Computed values

Q: What does GGA-PBEsol give for tetragonal Pd2Pt9Co [P4/mmm] (remark: not the ground state)?
A: The density of states within about 0.4 eV of the Fermi level is 1.400 states/eV per atom, the spin polarisation near the Fermi level is -14.97 % and the largest spin moment on one atom is 2.080 μB.

Task: estimate the vdW-DF3-opt1 result for orthorhombic RuV3 [Cmcm].
Answer: theoretical band gap 0.00 eV